{"compound": "Fe2TiAl", "space_group": "Fm-3m", "method": "r²SCAN", "net spin moment [μB per atom]": 0.29, "expt.": "Fe2TiAl (phase not stated): saturation moment per atom 0.0275 μB (4.2 K)"}
{"compound": "Ir5Mg3B2", "space_group": "Pbam, #55", "method": "r²SCAN", "net spin moment [μB per atom]": 0.00}
{"compound": "thallium(I) metavanadate (TlVO3)", "space_group": "Pbcm, #57", "method": "r²SCAN+rVV10", "net spin moment [μB per atom]": 0.00}
{"compound": "HgAg2GeTeSe3", "space_group": "Cm, #8", "method": "r²SCAN", "net spin moment [μB per atom]": 0.00}
{"compound": "Al6Zr5", "space_group": "Cmmm, #65", "method": "r²SCAN", "net spin moment [μB per atom]": 0.00}
{"compound": "Au32SeS15", "space_group": "P-43m, #215", "method": "B3LYP", "net spin moment [μB per atom]": 0.00}
{"compound": "Cr2B3", "space_group": "Cmcm, #63", "method": "GGA-PBEsol", "net spin moment [μB per atom]": 0.00}
{"compound": "Zr4CuSe8", "space_group": "F-43m, #216", "method": "r²SCAN", "net spin moment [μB per atom]": 0.00}
{"compound": "Zn3MgTe4", "space_group": "P-43m, #215", "method": "r²SCAN+rVV10", "net spin moment [μB per atom]": 0.00}
{"compound": "TiY2N3", "space_group": "P-3m1, #164", "method": "r²SCAN", "net spin moment [μB per atom]": 0.00}
{"compound": "Pt8Sc", "space_group": "I4/mmm, #139", "method": "r²SCAN", "net spin moment [μB per atom]": 0.00}
{"compound": "VCu3S4", "space_group": "P-43m, #215", "method": "HSE", "net spin moment [μB per atom]": 0.00}